Relaxed structures from a DFT study of these cases:
- tetrakis(dimethylamido)hafnium adsorbed on a full inhibitor layer of butanethiol (bound by BuSH + OH* → C4H9S* + H2O; 5.5 per nm²) on hydroxylated wurtzite ZnO(0001), with 5.6 bridging OH per nm²
- the reaction [C4H9S]* + Hf(NMe2)4 → NMe2* + [C4H9S]Hf(NMe2)3 (Hf(NMe2)4 = tetrakis(dimethylamido)hafnium) at a full inhibitor layer of butanethiol (bound by BuSH + OH* → C4H9S* + H2O; 5.5 per nm²) on hydroxylated wurtzite ZnO(0001), with 5.6 bridging OH per nm²
- the reaction Hf(NMe2)4 → Hf(NMe2)3* + NMe2* (Hf(NMe2)4 = tetrakis(dimethylamido)hafnium) at a full inhibitor layer of butanethiol (bound by BuSH + OH* → C4H9S* + H2O; 5.5 per nm²) on hydroxylated wurtzite ZnO(0001), with 5.6 bridging OH per nm²
- tetrakis(dimethylamido)hafnium adsorbed on a full inhibitor layer of butanethiol (bound by BuSH + OH* → C4H9S* + H2O; 5.5 per nm²), less one molecule per cell, on hydroxylated wurtzite ZnO(0001), with 5.6 bridging OH per nm²
- the reaction Hf(NMe2)4 → Hf(NMe2)3* + NMe2* (Hf(NMe2)4 = tetrakis(dimethylamido)hafnium) at a full inhibitor layer of butanethiol (bound by BuSH + OH* → C4H9S* + H2O; 5.5 per nm²), less one molecule per cell, on hydroxylated wurtzite ZnO(0001), with 5.6 bridging OH per nm²
- the reaction O-H* + Hf(NMe2)4 → O-Hf(NMe2)3* + HNMe2 (Hf(NMe2)4 = tetrakis(dimethylamido)hafnium) at a full inhibitor layer of butanethiol (bound by BuSH + OH* → C4H9S* + H2O; 5.5 per nm²), less one molecule per cell, on hydroxylated wurtzite ZnO(0001), with 5.6 bridging OH per nm²
- the reaction [C4H9S]* + Hf(NMe2)4 → NMe2* + [C4H9S]Hf(NMe2)3 (Hf(NMe2)4 = tetrakis(dimethylamido)hafnium) at a full inhibitor layer of butanethiol (bound by BuSH + OH* → C4H9S* + H2O; 5.5 per nm²), less one molecule per cell, on hydroxylated wurtzite ZnO(0001), with 5.6 bridging OH per nm²

They can include metastable forms and reference structures, such as a clean host or a free molecule. Learned potentials proposed many of the starting structures, and made any amorphous part.

A slab (C28H72O65S7Zn64), relaxed in r2SCAN+rVV10 with the first 72 atoms held:
236
Lattice="12.9027 0 0 -6.4513 11.174 0 0 0 30" pbc="T T F"
H -0.041 1.796 6
H 6.411 1.796 6
H -1.653 4.59 6
H 4.798 4.59 6
H -3.266 7.383 6
H 3.185 7.383 6
H -4.879 10.177 6
H 1.572 10.177 6
O -0.044 1.796 6.964
O 3.194 1.811 6.997
O 6.407 1.796 6.964
O 9.645 1.811 6.997
O -1.657 4.589 6.964
O 1.581 4.605 6.997
O 4.794 4.589 6.964
O 8.033 4.605 6.997
O -3.27 7.383 6.964
O -0.032 7.398 6.997
O 3.182 7.383 6.964
O 6.42 7.398 6.997
O -4.883 10.176 6.964
O -1.644 10.192 6.997
O 1.569 10.176 6.964
O 4.807 10.192 6.997
Zn 4.696 0.817 7.592
Zn 11.148 0.817 7.592
Zn 1.662 0.919 7.625
Zn 8.113 0.919 7.625
Zn 3.084 3.61 7.592
Zn 9.535 3.61 7.592
Zn 0.049 3.712 7.625
Zn 6.5 3.712 7.625
Zn 1.471 6.404 7.592
Zn 7.922 6.404 7.592
Zn -1.564 6.506 7.625
Zn 4.887 6.506 7.625
Zn -0.142 9.197 7.592
Zn 6.309 9.197 7.592
Zn -3.177 9.299 7.625
Zn 3.275 9.299 7.625
O 1.54 0.836 9.559
O 7.991 0.836 9.559
O 4.808 0.884 9.586
O 11.26 0.884 9.586
O -0.073 3.629 9.559
O 6.379 3.629 9.559
O 3.196 3.677 9.586
O 9.647 3.677 9.586
O -1.686 6.423 9.559
O 4.766 6.423 9.559
O 1.583 6.471 9.586
O 8.034 6.471 9.586
O -3.298 9.216 9.559
O 3.153 9.216 9.559
O -0.03 9.264 9.586
O 6.421 9.264 9.586
Zn 3.163 1.796 10.166
Zn 9.615 1.796 10.166
Zn 1.551 4.59 10.166
Zn 8.002 4.59 10.166
Zn -0.062 7.383 10.166
Zn 6.389 7.383 10.166
Zn -1.675 10.177 10.166
Zn 4.776 10.177 10.166
Zn -0.034 1.787 10.272
Zn 6.417 1.787 10.272
Zn -1.647 4.58 10.272
Zn 4.804 4.58 10.272
Zn -3.26 7.374 10.272
Zn 3.191 7.374 10.272
Zn -4.873 10.168 10.272
Zn 1.578 10.168 10.272
O 9.65 1.835 12.143
O 1.522 4.532 12.142
O -0.032 7.405 12.134
O 4.759 10.112 12.14
O -1.68 10.178 12.145
O 6.383 1.733 12.206
O -0.054 1.793 12.221
O 3.142 1.8 12.151
O -1.667 4.589 12.225
O 4.816 4.631 12.202
O 8.014 4.589 12.154
O -3.285 7.339 12.212
O 3.171 7.384 12.225
O 6.386 7.376 12.161
O -4.84 10.208 12.21
O 1.568 10.177 12.23
Zn 11.224 0.808 12.747
Zn 4.719 0.847 12.836
Zn 8.065 0.891 12.79
Zn 6.416 3.625 12.752
Zn 3.186 3.67 12.76
Zn 1.545 6.4 12.755
Zn 7.976 6.439 12.849
Zn -1.619 6.469 12.81
Zn -3.246 9.212 12.835
Zn -0.089 9.253 12.818
Zn 6.426 9.255 12.761
Zn 1.559 0.886 12.892
Zn -0.075 3.648 12.894
Zn 9.607 3.677 12.867
Zn 4.788 6.482 12.89
Zn 3.166 9.237 12.906
O 11.231 0.666 14.679
O 8.173 0.962 14.74
O 6.418 3.488 14.67
O 3.307 3.748 14.7
O 1.557 6.269 14.696
O -1.499 6.515 14.746
O 6.561 9.315 14.701
O 4.629 0.898 14.812
O 7.93 6.436 14.842
O -3.203 9.092 14.761
O -0.11 9.282 14.794
O 1.499 0.929 14.877
O -0.163 3.632 14.881
O 9.591 3.721 14.87
O 4.742 6.515 14.875
O 3.081 9.244 14.9
Zn 6.398 1.664 15.333
Zn 9.772 1.831 15.432
Zn 1.583 4.466 15.419
Zn 4.917 4.608 15.391
Zn -3.226 7.272 15.439
Zn 0.089 7.43 15.417
Zn -4.741 10.197 15.411
Zn 1.465 10.298 15.364
Zn -0.185 1.738 15.503
Zn 3.113 1.931 15.495
Zn 7.911 4.555 15.517
Zn -1.689 4.702 15.517
Zn 3.05 7.335 15.514
Zn 6.404 7.48 15.483
Zn 4.848 10.041 15.451
Zn -1.67 10.246 15.639
O 6.525 0.109 16.651
S 11.183 1.476 17.32
S 1.925 3.053 17.301
S 6.355 4.257 17.284
S -2.947 5.786 17.303
S 5.235 8.499 17.278
S -3.346 10.041 17.339
S 1.516 7.341 17.365
H 2.242 9.646 17.548
H 6.637 0.297 17.587
H 3.44 4.826 17.952
H -1.188 7.114 18.331
C 1.925 8.879 18.265
H 7.271 6.139 18.439
H 6.516 10.201 18.429
H 3.887 0.814 18.52
H -0.905 3.427 18.467
C 2.98 3.988 18.479
H 2.141 0.654 18.62
C -2.185 6.793 18.642
H -0.071 9.619 18.594
C 3.078 0.097 18.691
C 11.309 2.624 18.74
C 6.49 5.415 18.688
H -2.811 7.685 18.716
C 6.22 9.178 18.673
H 3.783 3.327 18.814
H 5.543 5.953 18.777
H 2.82 8.636 18.84
H 7.127 8.575 18.762
H 10.322 3.064 18.899
H 8.247 0.196 19.067
C 0.844 9.435 19.169
H 1.257 4.995 19.253
C 2.151 4.496 19.644
H -0.103 1.485 19.778
H 7.766 4.122 19.829
H 4.542 9.807 19.847
C 1.337 10.726 19.83
H 5.912 0.639 19.861
H 3.271 6.305 19.873
H 0.586 8.698 19.937
C 11.8 1.89 19.979
C 6.834 4.683 19.973
H -1.322 5.323 19.956
C -2.133 6.057 19.97
C 5.402 9.136 19.952
H -3.061 5.491 20.115
H 4.993 8.126 20.085
H -2.289 10.073 20.115
C -3.241 10.612 20.051
H 11.148 1.029 20.171
H 1.809 3.646 20.247
H 6.058 3.939 20.189
H -4.028 9.857 20.158
C 2.922 5.484 20.512
H 2.147 10.479 20.526
C 6.695 0.321 20.556
H 3.819 5.003 20.92
H 7.784 6.349 20.946
H 7.087 1.218 21.039
H -0.377 3.62 21.032
H -1.052 7.63 20.971
H 2.167 1.01 21.072
H 3.909 1.187 21.099
C -1.946 7.018 21.141
H 6.6 10.532 21.074
C 3.102 0.449 21.186
C -1.061 2.785 21.213
C 6.982 5.631 21.158
H 1.174 6.529 21.237
H -2.788 7.72 21.162
C 6.2 9.518 21.192
H 6.065 6.222 21.266
H 7.066 8.852 21.283
H -0.233 10.879 21.323
H 10.853 3.234 21.366
C 2.066 6.04 21.641
H 2.608 6.774 22.241
H 1.73 5.243 22.31
H 0.367 1.619 22.363
H 8.182 4.288 22.362
H 4.473 10.072 22.379
C -0.636 2.04 22.471
C 7.274 4.89 22.455
H -0.977 5.629 22.496
C -1.836 6.303 22.48
C 5.357 9.434 22.457
H 5.01 8.411 22.624
C -3.304 10.965 22.559
H 11.587 1.213 22.687
H 6.456 4.21 22.706
H -2.729 5.705 22.676
H -4.132 10.263 22.678
H -2.376 10.403 22.692
H -0.626 2.699 23.342
H 7.411 5.575 23.293
H -1.721 7.011 23.304
H 5.917 9.748 23.34
H 3.083 0.526 23.364

A slab (C36H96HfN4O65S7Zn64), relaxed in r2SCAN+rVV10 with the first 72 atoms held:
273
Lattice="12.9027 0 0 -6.4513 11.174 0 0 0 35" pbc="T T F"
H -0.041 1.796 6
H 6.411 1.796 6
H -1.653 4.59 6
H 4.798 4.59 6
H -3.266 7.383 6
H 3.185 7.383 6
H -4.879 10.177 6
H 1.572 10.177 6
O -0.044 1.796 6.964
O 3.194 1.811 6.997
O 6.407 1.796 6.964
O 9.645 1.811 6.997
O -1.657 4.589 6.964
O 1.581 4.605 6.997
O 4.794 4.589 6.964
O 8.033 4.605 6.997
O -3.27 7.383 6.964
O -0.032 7.398 6.997
O 3.182 7.383 6.964
O 6.42 7.398 6.997
O -4.883 10.176 6.964
O -1.644 10.192 6.997
O 1.569 10.176 6.964
O 4.807 10.192 6.997
Zn 4.696 0.817 7.592
Zn 11.148 0.817 7.592
Zn 1.662 0.919 7.625
Zn 8.113 0.919 7.625
Zn 3.084 3.61 7.592
Zn 9.535 3.61 7.592
Zn 0.049 3.712 7.625
Zn 6.5 3.712 7.625
Zn 1.471 6.404 7.592
Zn 7.922 6.404 7.592
Zn -1.564 6.506 7.625
Zn 4.887 6.506 7.625
Zn -0.142 9.197 7.592
Zn 6.309 9.197 7.592
Zn -3.177 9.299 7.625
Zn 3.275 9.299 7.625
O 1.54 0.836 9.559
O 7.991 0.836 9.559
O 4.808 0.884 9.586
O 11.26 0.884 9.586
O -0.073 3.629 9.559
O 6.379 3.629 9.559
O 3.196 3.677 9.586
O 9.647 3.677 9.586
O -1.686 6.423 9.559
O 4.766 6.423 9.559
O 1.583 6.471 9.586
O 8.034 6.471 9.586
O -3.298 9.216 9.559
O 3.153 9.216 9.559
O -0.03 9.264 9.586
O 6.421 9.264 9.586
Zn 3.163 1.796 10.166
Zn 9.615 1.796 10.166
Zn 1.551 4.59 10.166
Zn 8.002 4.59 10.166
Zn -0.062 7.383 10.166
Zn 6.389 7.383 10.166
Zn -1.675 10.177 10.166
Zn 4.776 10.177 10.166
Zn -0.034 1.787 10.272
Zn 6.417 1.787 10.272
Zn -1.647 4.58 10.272
Zn 4.804 4.58 10.272
Zn -3.26 7.374 10.272
Zn 3.191 7.374 10.272
Zn -4.873 10.168 10.272
Zn 1.578 10.168 10.272
O 1.573 4.554 12.105
O -0.046 7.389 12.137
O -0.088 1.769 12.232
O 3.152 1.798 12.156
O 6.366 1.773 12.21
O 9.629 1.817 12.168
O -1.688 4.542 12.207
O 4.853 4.641 12.2
O 8.05 4.586 12.169
O -3.276 7.323 12.205
O 3.203 7.359 12.2
O 6.403 7.391 12.164
O -4.845 10.221 12.2
O -1.678 10.173 12.156
O 4.775 10.209 12.156
O 1.542 10.168 12.263
Zn 3.211 3.683 12.735
Zn 1.556 6.406 12.74
Zn 6.416 9.275 12.731
Zn 4.734 0.851 12.826
Zn 8.034 0.925 12.812
Zn -0.036 3.667 12.815
Zn 6.45 3.656 12.794
Zn -1.629 6.405 12.806
Zn -3.274 9.196 12.772
Zn -0.119 9.213 12.824
Zn 3.217 9.218 12.781
Zn 1.549 0.902 12.876
Zn 11.186 0.875 12.932
Zn 7.988 6.43 12.87
Zn 4.815 6.482 12.9
Zn 9.614 3.641 12.967
O 6.466 3.586 14.733
O 0.043 3.717 14.726
O 3.388 3.75 14.661
O 1.599 6.33 14.66
O -1.522 6.398 14.723
O -3.28 9.08 14.699
O 6.504 9.362 14.669
O 4.674 0.824 14.824
O 7.981 0.894 14.77
O 3.176 9.173 14.751
O 11.142 0.835 14.939
O 1.527 0.938 14.86
O 4.798 6.524 14.893
O 7.945 6.474 14.865
O -0.153 9.235 14.888
O 9.579 3.637 14.956
Zn 1.546 10.16 15.001
Zn 6.348 1.756 15.394
Zn 3.165 1.925 15.444
Zn 1.693 4.503 15.443
Zn 4.974 4.644 15.361
Zn -3.196 7.283 15.445
Zn 0.049 7.308 15.402
Zn 4.825 10.131 15.428
Zn -4.822 10.206 15.422
Zn -0.092 1.877 15.467
Zn 3.1 7.334 15.547
Zn 6.417 7.545 15.475
Zn -1.842 10.149 15.471
Zn -1.611 4.575 15.642
Zn 7.993 4.601 15.594
Zn 9.509 1.805 15.866
H 2.638 10.258 16.828
H 0.901 10.846 16.882
S -1.243 2.826 17.249
S 5.091 8.612 17.228
O 5.896 1.675 17.332
S 2.28 3.022 17.317
S 1.607 6.882 17.325
H 4.932 1.644 17.386
S -2.76 6.097 17.353
S -3.578 9.94 17.351
C 1.879 10.85 17.376
S 6.68 4.541 17.547
N 8.78 1.032 17.67
H -0.885 10.603 17.938
H 6.873 6.897 18.01
H 10.681 0.199 18.145
H 3.629 4.891 18.082
H -1.641 8.023 18.261
H 1.728 10.298 18.301
H 0.282 4.236 18.428
H 1.562 0.403 18.519
C 3.375 3.913 18.5
H 6.043 10.432 18.494
C 9.878 0.79 18.609
H 4.307 3.362 18.626
C 7.082 5.994 18.584
C -1.829 7.021 18.638
H 3.264 0.715 18.718
C -0.624 3.707 18.722
H 8.156 5.965 18.739
H 0.074 9.322 18.672
C 5.828 9.386 18.723
C -3.935 11.095 18.739
H -0.87 6.518 18.761
H 2.377 8.629 18.772
H -1.394 4.453 18.91
C 2.198 7.567 18.922
H 6.781 8.888 18.899
C -0.559 10.194 18.893
H 10.292 1.719 18.957
H 8.929 4.124 18.974
H 3.179 7.107 19.048
Hf 7.008 1.955 19.178
H -1.449 9.809 19.399
H 9.507 0.236 19.483
H 1.721 4.598 19.642
H 3.896 9.595 19.614
N 6.53 0.034 19.688
H 5.287 6.275 19.699
H 0.533 2.273 19.812
C 2.646 4.054 19.822
H -3.473 7.725 19.807
C -0.395 2.833 19.945
C 6.316 5.965 19.889
C -2.631 7.04 19.929
C 4.891 9.278 19.919
H -1.185 2.086 20.028
C 9.147 3.835 20.005
H 0.408 7.918 20.043
H 10.231 3.825 20.105
H -3.064 6.052 20.067
H -4.593 9.525 20.059
C -3.968 10.421 20.104
H 4.27 1.329 20.209
H 2.358 3.06 20.17
H 6.259 4.932 20.24
C 1.335 7.357 20.152
H 4.801 8.234 20.221
N 8.568 2.573 20.346
H 1.046 6.308 20.254
H -2.969 10.073 20.38
H 3.607 5.795 20.584
H 7.064 7.851 20.635
H 8.777 4.631 20.675
H 5.447 11.166 20.732
N 5.873 2.501 20.858
H 4.463 4.323 20.898
C 3.468 4.76 20.888
H 0.918 0.404 21.004
C 6.939 6.823 20.985
C 0.263 10.756 21.049
C 4.647 1.794 21.117
H -1.424 8.37 21.13
H 1.126 10.091 21.149
C 5.352 10.134 21.087
C 1.96 0.165 21.202
H 2.482 1.117 21.168
C -0.362 3.638 21.245
H 0.38 4.434 21.167
H 7.947 6.458 21.185
C -1.849 7.366 21.193
H 2.441 8.832 21.236
H -1.002 6.681 21.268
H 10.196 1.74 21.393
H -1.322 4.147 21.381
C 2.058 7.828 21.414
H 6.352 9.815 21.386
H -0.616 10.205 21.41
H 3.871 2.453 21.511
C 9.156 2.064 21.554
H 2.944 7.217 21.582
H 6.867 0.425 21.721
H 4.773 0.999 21.868
H 8.609 1.208 21.944
H 7.16 3.767 21.946
C 6.299 3.118 22.095
H 5.108 7.117 22.121
H 3.451 10.497 22.077
H 9.189 2.828 22.35
C 2.872 4.722 22.287
H 1.887 5.186 22.325
C 6.146 6.819 22.284
C 4.449 10.122 22.312
H 0.913 2.323 22.405
H -3.55 7.92 22.427
C -0.07 2.789 22.473
H 5.494 3.714 22.549
C -2.689 7.249 22.457
H -0.808 1.991 22.583
H -3.067 6.23 22.584
H 0.387 8.543 22.615
C -4.345 10.737 22.591
H 2.761 3.7 22.653
H 6.132 5.824 22.731
C 1.211 7.831 22.68
H 4.341 9.119 22.727
H -4.893 9.795 22.681
H -3.297 10.524 22.816
H 6.573 2.363 22.853
H 0.774 6.85 22.879
H 3.511 5.255 22.995
H 6.577 7.509 23.014
H 4.863 10.762 23.095
H -2.102 7.499 23.344
H 1.728 0.238 23.362
H -0.09 3.391 23.384
H 1.819 8.102 23.547
